Calculated properties

compound, symmetry, system, theory, remark, W_sep(with S) − W_sep(pure) per S atom for rigid cleavage [eV], σ_max of the rigid traction–separation curve (estimated at the r²SCAN peak position) [GPa], "relative change in peak traction compared with the pure crystal, estimated at the r2SCAN peak opening [%]"
Cu (copper), "Fm-3m, cubic", "brittle cleavage along a (111) sheet of S solutes occupying Cu lattice sites, 1 S per primitive in-plane unit cell (planar density 18.09 × 10¹⁴ cm⁻²), electrically neutral cell, fracture plane between layers originally 2.06 Å apart", r²SCAN+rVV10 on r²SCAN geometries, not checked against measurements, -0.69, 11.3, -53.0